At the r2SCAN meta-GGA level, a neutral Ag vacancy in Pd6Au2Ag (C2/m) (36-atom cell) shows a density of electronic states g(E) within roughly 0.4 eV on either side of the Fermi level of 1.226 states/eV per atom.
According to HSE06 hybrid DFT, a (110)-oriented slab of MgCu₂In (about 11 Å thick, with Ag for the outermost Cu) has a calculated energy band gap of 0.0 eV.
According to r2SCAN meta-GGA, Mg5Rh6P (C2/m) has a density of electronic states g(E) within roughly 0.4 eV on either side of the Fermi level of 0.335 states/eV per atom.
At the PET-OMat-S (machine-learned potential) level, In₅NP₂Sb₂ (R3m) shows a min. optical phonon freq. at Γ (imag. as negative) of 26.30 1/cm.
At the r2SCAN meta-GGA level, ZrRuIrAl (F4̄3m) shows an a-axis lattice constant of 6.284 Å, a ρ_calc of 11.01 g/cm³, an average nearest-neighbor distance of 2.721 Å and a minimum atomic pair distance r_min of 2.721 Å.
At the HISS level, a neutral Ir-on-Co antisite (next to 12 Co) in IrCo7 (Fm-3m) (32-atom cell) (remark: doubtful) shows a cell spin magnetic moment of 60.85 Bohr magnetons.
At the r2SCAN meta-GGA level, Au substituting for Bi (6-fold site) in pilsenite (Bi4Te3) (R-3m) (1 in 16) shows a substitutional energy of 0.9 eV.
According to MS-PBEl, Ag₁₂InSn₃ (P4/mmm) has a density of electronic states g(E) within roughly 0.4 eV on either side of the Fermi level of 0.318 states/eV per atom.
At the GGA-PBEsol level, the Sn₂Ge₃Te₅(0 1 0) surface (Cm) (8.5 Å film) shows an average nearest-neighbor distance of 2.818 Å, a slab thickness d between the centres of the outermost atoms of 6.678 Å and a minimum atomic pair distance r_min of 2.767 Å.
At the mBEEF level, the Pt_Pd⁰ defect in MgPt₄Pd₄ (I4/mmm) (27-atom cell) shows a density of electronic states g(E) within roughly 0.4 eV on either side of the Fermi level of 0.961 states/eV per atom.
At the PBEsol+SOC level, AmSb (R3̄m) shows a density of electronic states g(E) within roughly 0.4 eV on either side of the Fermi level of 1.986 states/eV per atom, a highest spin moment of any atom of 5.951 Bohr magnetons and a maximum absolute site-resolved orbital moment m_orb of 1.081 Bohr magnetons.
According to HSE12s, a neutral Zr vacancy in HfZrNbN3 (P-6m2) (48-atom cell) has a density of electronic states g(E) within roughly 0.4 eV on either side of the Fermi level of 0.227 states/eV per atom.
According to SCAN+rVV10, the S_P defect (site 3 of 3) in B₅P₃AsSb (R3m) (1 in 12) (remark: doubtful: it includes the strain energy of another functional's geometry) has a substitutional energy of 1.6 eV.
At the GGA-PBEsol level, InGa₄AlAs₅N (P3) shows an E_f of -0.3 eV atom⁻¹.
According to r2SCAN meta-GGA, Ni₅Ru₃ (Amm2) has a density of electronic states g(E) within roughly 0.4 eV on either side of the Fermi level of 1.479 states/eV per atom and a ΔE_mix vs. P63/mmc Ru and P63/mmc Ni of 127.3 meV per atom.
According to GGA-PBEsol, Sr3Ga2As4 (C2/m) has a calculated energy band gap of 0.0 eV.